Computed values

At the HSE06+D3 level, Cd1 Hg4 S5 in R3m shows a magnetic moment per atom of 0.00 μB per atom. At the r²SCAN level, Ga1 Te3 Y4 in Cmcm shows a magnetic moment per atom of 0.00 μB per atom. According to r²SCAN, C2 Ge2 Ta3 in P6_3/mmc has a magnetic moment per atom of 0.00 μB per atom. According to r²SCAN, Al4IrF15 in R-3c has a magnetic moment per atom of 0.00 μB per atom.